Calculated properties

formula  system  method  E_kin,⊥(WCl) at t = 16.14 fs [eV]  E_kin,⊥(WCl) at t = 33.46 fs [eV]  E_kin,⊥(WCl) at t = 52.17 fs [eV]  E_kin,⊥(WCl) at t = 71.94 fs [eV]  E_kin,⊥(WCl) at t = 94.35 fs [eV]  E_kin,⊥(WCl) at t = 124.47 fs [eV]
initially bare W(110), then modified (added Cl: 3.5 per nm²)  recoil ejection of WCl from the surface, kick along the outward normal to the group WCl as a whole with ligands that it shared with its neighbours, which has 10 W-W and 2 Cl-W bonds to the surface and whose W lies 1.91 Å below the highest atom, 0.85 nm² cell at 0 K, one trajectory after a recoil of 12.74 eV  r2SCAN molecular dynamics  11.38  9.55  7.51  5.67  4.16  2.72